1. Mg3HgS4 (Cmmm), neutral S-on-Hg antisite, 32-atom cell, from the pure elements: HSE06 (remark: doubtful: it includes the strain energy of another functional's geometry) defect formation energy 1.91 eV